First-principles data

amorphous InGaZnO₄ film surface with an areal OH density of 6.9/nm², reaction O-H* + Ru(tmm)(CO)3 → O-Ru(CO)3(tmm·H)* (Ru(tmm)(CO)3 = tricarbonyl(trimethylenemethane)ruthenium) at a full inhibitor layer of butanethiol (bound by BuSH + OH* → C4H9S* + H2O; 5.2 per nm²), less one molecule per cell,, 1.16 nm² cell by HSE06-D3(BJ)//r2SCAN+rVV10 (remark: not checked against measurements; one patch of a glass that a learned potential made; the slab has a lower form) -> reaction energy from the separated reactants to the adsorbed products 2.20 eV
amorphous Si2N2O with 1.7 NH2, 3.4 OH and 3.4 NH per nm², reaction N-H* + PCl3 → N-PCl2* + HCl, 1.18 nm² cell by optB88-vdW//r2SCAN+rVV10 (remark: not checked against measurements; its edge-sharing tetrahedra may be unusually reactive; one patch of a glass that a learned potential made; the adsorbed by-product has given its proton to another atom; the slab has a lower form) -> reaction energy from the separated reactants to the adsorbed products -0.99 eV, reaction energy for desorption of the gaseous product 0.76 eV
reaction Ti(CH₃)Cl₃* + SiI₃* → Ti(CH₃)Cl₂* + SiClI₃* on the Si-terminated C54-TiSi₂(111) surface by r2SCAN+rVV10//rev-vdW-DF2 (remark: this method puts whole depositions too far uphill; a pose that displaces a surface atom is lower) -> energy of reaction with all species adsorbed separately 1.17 eV
the reaction CH3CH(O)CH2NC* → CH2CH(O)CH2NC* + H* on Ni-terminated δ-Ni2Si(100) (axes b < a < c) by RPBE//rev-vdW-DF2 (remark: not checked against measurements) -> energy of reaction with all species adsorbed separately 0.58 eV
otherwise clean GaN(101̄0) surface, reaction NH2* + H* → NH* + H2(g) (elimination from an adsorbed fragment; the group's H leaves with the other site's H, and its N atom bonds to that site) at two bonded surface atoms (Ga-NH2 and N-H), 1.32 nm² cell by HSE06-D3(BJ)//r2SCAN+rVV10 (remark: not checked against measurements) -> energy of reaction to the separated products 3.98 eV
NH₃(ad) → NH₂(ad) + H(ad) on Cp/Ru(0001) (Cp precoverage 1.3 × 10¹⁴ cm⁻²), 1.59 nm² cell by r2SCAN+rVV10//rev-vdW-DF2 (remark: not checked against measurements) -> energy of reaction with all species adsorbed separately -0.34 eV
the reaction H2* → 2 H* on Mo(110) precovered with 2.3 PhEt per nm², 1.75 nm² cell, PhEt: ethylbenzene by RPBE//rev-vdW-DF2 (remark: not checked against measurements; it may split as it lands) -> energy of reaction with all species adsorbed separately -0.80 eV
non-crystalline Si₃N₄ with 4.3 surface NH₂ and 4.3 surface NH per square nanometer, reaction N-H* + BCl3 → N-BCl2* + HCl, 1.16 nm² cell by rev-vdW-DF2//r2SCAN+rVV10 (remark: not checked against measurements; its edge-sharing tetrahedra may be unusually reactive; one patch of a glass that a learned potential made; the adsorbed by-product has given its proton to another atom; the slab has a lower form) -> reaction energy from the separated reactants to the adsorbed products -1.33 eV, reaction energy for desorption of the gaseous product 0.81 eV
CH₃NCH(O)O* dissociation into CH₃N* and HCOO* on Cu(111) by optB88-vdW//rev-vdW-DF2 (remark: not checked against measurements) -> energy of reaction with all species adsorbed separately -1.14 eV
reaction cyclo[C(CH₂CH₃)(SiI₃)CHCHCHCH]* → cyclo[C(CH₂CH₃)(SiI₂)CHCHCHCH]* + I* on Si-terminated CoSi₂(111) by optB88-vdW//rev-vdW-DF2 (remark: not checked against measurements) -> energy of reaction with all species adsorbed separately -1.15 eV
the reaction SiClI3* → SiClI2* + I* on Co/Si-terminated CoSi(100) by optB88-vdW//rev-vdW-DF2 (remark: not checked against measurements; an adsorbate has partly split) -> energy of reaction with all species adsorbed separately -0.53 eV
the reaction H2* → 2 H* on Rh(111) precovered with 2.5 (Cp) per nm², 1.57 nm² cell by rev-vdW-DF2 (remark: not checked against measurements; an adsorbed state may be short-lived) -> energy of reaction with all species adsorbed separately -0.69 eV
the reaction CH3CHCH* → CH3CCH* + H* on Al/Rh-terminated RhAl(110) by r2SCAN+rVV10//rev-vdW-DF2 (remark: not checked against measurements) -> energy of reaction with all species adsorbed separately -0.56 eV
amorphous SiN:H network in which H makes up 20% of the atoms (Si₄₄N₆₂H₂₆ cell), reaction Si-N + CH3OH → Si-OCH3 + H-N of one molecule with one Si-N bond, at one 1.76 Å bond picked as typical, with the attacked Si bonded to 4 N, and the leaving N to 3 Si at angles of 120° and 122° to the bond by r2SCAN+rVV10 (remark: this method missed its lab check on reaction energies; the glass is a bond-switching model; the attacked bond doesn't fully break; includes a lasting rearrangement of the glass) -> overall reaction energy from the free gas molecule and guest-free glass to the product (negative if downhill) 2.31 eV
elementary step *SiCl₃OC(CH₃)(CHC(CH₃)(O)) → *SiCl₂OC(CH₃)(CHC(CH₃)(O)) + *Cl on the Si termination of IrSi(011) (cell axes b < a < c) by optB88-vdW//rev-vdW-DF2 (remark: not checked against measurements; a lower, chelated state may have been missed) -> energy of reaction with all species adsorbed separately -1.13 eV
MoO₂I₂(ads) → MoOI₂(ads) + O(ads) on Si-terminated tetragonal MoSi₂(112) by r2SCAN+rVV10//rev-vdW-DF2 (remark: this method puts whole depositions too far uphill; the surface itself rearranges) -> energy of reaction with all species adsorbed separately -0.74 eV
CH₃N(C)CH₂CNC* dissociation into CH₃N(C)CH₂C* and CN* on Ni(111) by RPBE//rev-vdW-DF2 (remark: not checked against measurements) -> energy of reaction with all species adsorbed separately -0.41 eV
the reaction CHCHCHC* → CHCHC* + CH* on Ir(111) by rev-vdW-DF2 (remark: not checked against measurements) -> energy of reaction with all species adsorbed separately -0.22 eV
Si(111) capped by a monolayer of H, one on each topmost Si, etch step (*Si)SiCl3 + Cl(g) → *Si• + SiCl4(g) (Cl• breaking the last Si-Si back bond; once the site has reacted with 2 HCl), 1.15 nm² cell by r2SCAN+rVV10 (remark: not checked against measurements; the path was followed in a higher electronic state; without the halogen atom's spin-orbit coupling) -> E(adsorbed products) − E(separated reactants) -3.09 eV
the reaction SiFCH3* → CH3* + SiF* on Si-terminated tetragonal WSi2(112) by optB88-vdW//rev-vdW-DF2 (remark: not checked against measurements; the surface itself rearranges) -> energy of reaction with all species adsorbed separately 0.02 eV
amorphous Al₂O₃ film surface with an areal OH density of 7.2/nm², reaction AlMe3 → AlMe2* + Me* (AlMe3 = trimethylaluminium), 1.11 nm² cell by r2SCAN+rVV10 (remark: not checked against measurements; one patch of a glass that a learned potential made; other bonds change too; the slab has a lower form) -> adsorbed-product state energy with respect to the isolated reactants (with annealing of the surface) -1.95 eV
hydroxylated (101) face of α-cristobalite (SiO₂) bearing 4.9 Q³ silanols per nm², etch step (*O)Si(CH3)3 + HF(g) + NH3(g) → *OH + NH3(g) + SiF(CH3)3(g) (HF breaking the last Si-O back bond, with NH3 as the proton's relay), 1.63 nm² cell by RPBE//r2SCAN+rVV10 (remark: not checked against measurements; other bonds change too) -> reaction energy from separated reactants to separated products -0.53 eV, final-state energy relative to the separated reactants (products still adsorbed) -0.65 eV, combined desorption energy of the two volatile products 0.12 eV
elementary step Ti(NH₃)I₃* → TiI₃* + NH₃* on TiN(100) with mixed N/Ti termination by rev-vdW-DF2 (remark: this method puts whole depositions too far uphill) -> energy of reaction with all species adsorbed separately 0.25 eV
amorphous phase of Zr₂Al₂O₇, reaction Al-O + H2O → Al-OH + H-O of one molecule with one Al-O bond, at one 1.81 Å bond picked for a low transition state, with the attacked Al bonded to 5 O, and the leaving O to 1 Al and 2 Zr at angles of 101° and 125° to the bond by PBE0-D3(BJ) on r2SCAN+rVV10 geometries (remark: the same calculation in r2SCAN+rVV10 missed its lab check on reaction energies; a learned potential made the glass; other bonds change too; the search is unsure in glasses with a metal; the attacked bond doesn't fully break) -> overall reaction energy from the free gas molecule and guest-free glass to the product (negative if downhill) -0.18 eV
reaction Ta((CH3)3CN)(N(CH3)2)* → Ta(N(CH3)2)* + (CH3)3CN* on Al-terminated Al3Ta(110) by RPBE//rev-vdW-DF2 (remark: this method puts whole depositions too far uphill) -> energy of reaction with all species adsorbed separately 0.87 eV
hydroxylated m-ZrO₂(1̄11) surface (4.5 bridging OH/nm²), reaction O-H* + Ru(EtCp)2 → O-Ru(EtCp)* + EtCpH (Ru(EtCp)2 = bis(ethylcyclopentadienyl)ruthenium) at a full inhibitor layer of aniline (bound by aniline + OH* → C6H6N* + H2O; 2.3 per nm²), less one molecule per cell,, 1.33 nm² cell by rev-vdW-DF2//r2SCAN+rVV10 (remark: not checked against measurements; the separated products may be too high) -> reaction energy from the separated reactants to the separated products 1.43 eV
amorphous HfO2 with 6.7 OH per nm², reaction O-H* + HfI4 → O-HfI3* + HI at a full inhibitor layer of acetylacetone (enol) (bound by Hacac + OH* → C5H7O2* + H2O; 3.3 per nm²), 1.19 nm² cell by optB88-vdW//r2SCAN+rVV10 (remark: not checked against measurements; a surface atom is drawn up, over an unknown barrier; one patch of a glass that a learned potential made) -> reaction energy from the separated reactants to the adsorbed products -0.27 eV, reaction energy from the separated reactants to the separated products 0.17 eV
reaction SiICH₂CHCH₂* → CH₂CHCH₂* + SiI* on Si-terminated MnP-type RhSi(011) (axes b < a < c) by RPBE//rev-vdW-DF2 (remark: not checked against measurements) -> energy of reaction with all species adsorbed separately -0.07 eV
the reaction CH3OH* → CH3* + OH* on Ni/Si-terminated NiSi(111) by RPBE//rev-vdW-DF2 (remark: not checked against measurements) -> energy of reaction with all species adsorbed separately -2.26 eV
clean Si(001)-2×1 with +3.0% in-plane biaxial strain, reaction Ge (second layer) + Si (top layer) → Ge (top layer) + Si (second layer) (direct exchange between the top two layers; the two bonded atoms swap places directly, with no adatom or vacancy to help), 2.51 nm² cell by HSE06-D3(BJ)//r2SCAN+rVV10 (remark: not checked against measurements; a bare dimer is flat rather than buckled in some state; on this stretched face a flat dimer may be lower; other bonds change too) -> reaction energy (ΔE_rxn) -0.27 eV
cleavage of bromine from surface-bound SiBr₂I₂, with SiBrI₂ and Br both staying adsorbed, on NbSi₂(101̄2) terminated by silicon by RPBE//rev-vdW-DF2 (remark: not checked against measurements) -> energy of reaction with all species adsorbed separately -1.22 eV